Calculated properties

| compound | space group | system | method | remark | result |
|---|---|---|---|---|---|
| SnHfSe₂Te₂ | - | 2D sheet | r2SCAN | doubtful | work function 5.56 eV |
| AuCu2AsSe3S | Cm | +3% uniaxial strain along [001] | PBE | - | lattice parameter along the a axis 8.047 Å; b-axis length 7.921 Å; c 5.740 Å; density 6.063 g/cm^3; nearest-neighbor distance averaged over all atoms 2.373 Å; shortest center-to-vertex distance in the S coordination polyhedron 2.270 Å |
| SnInMgAu₂ | P6̄m2 | - | PBEsol | - | formation energy per atom -0.35 eV per atom |
| CaF2-type CoSi₂ | - | +1.2% biaxial strain in the (001) plane | PW91 | - | density of states within about 0.2 eV of the Fermi energy 0.355 states/eV per atom; average Fermi velocity 7.247 10⁵ m/s; strain energy Es 2.046 meV/atom |